HSE06 with spin–orbit coupling predicts that electrons in the conduction band of In3S6Y (space group P21/m) has a maximum power factor divided by relaxation time at 300 K of 3.3 ×10¹⁰ W/(m K² s), a maximum power factor divided by relaxation time at 600 K of 8.3 ×10¹⁰ W/(m K² s) and a maximum power factor divided by relaxation time at 900 K of 13 ×10¹⁰ W/(m K² s). r²SCAN with spin–orbit coupling gives electrons in the conduction band of BeMgSe2 (space group I-42d) a peak τ-scaled power factor σS²/τ at 300 K under the constraint abs(S) ≥ 100 μV K⁻¹ of 2.6 ×10¹⁰ W/(m K² s), a peak τ-scaled power factor σS²/τ at 600 K under the constraint abs(S) ≥ 100 μV K⁻¹ of 7.9 ×10¹⁰ W/(m K² s) and a peak τ-scaled power factor σS²/τ at 900 K under the constraint abs(S) ≥ 100 μV K⁻¹ of 39 ×10¹⁰ W/(m K² s). r²SCAN with spin–orbit coupling predicts that electrons in SrMg2Bi2 (space group P-3m1) (remark: The undoped crystal's own electrons and holes change the coefficient by 10 μV/K or more up to 10¹⁸ per cm³ at 600 K and up to 10¹⁹ at 900 K, and the second set's often at heavier doping and lower temperature too. Those values hang on the gap, and on giving electrons and holes the same relaxation time. r2SCAN usually makes a gap too narrow. HSE06 gives these bands a gap of 0.50 eV) has a maximum power factor divided by relaxation time at 300 K of 18 ×10¹⁰ W/(m K² s), a maximum power factor divided by relaxation time at 600 K of 49 ×10¹⁰ W/(m K² s) and a maximum power factor divided by relaxation time at 900 K of 83 ×10¹⁰ W/(m K² s). r²SCAN with spin–orbit coupling predicts that positive charge carriers (holes) in La6MoO12 (space group R-3) (remark: The holes are so heavy that they may hop rather than move in bands, which the calculation assumes) has a maximum power factor divided by relaxation time at 300 K of 16 ×10¹⁰ W/(m K² s), a maximum power factor divided by relaxation time at 600 K of 16 ×10¹⁰ W/(m K² s) and a maximum power factor divided by relaxation time at 900 K of 14 ×10¹⁰ W/(m K² s).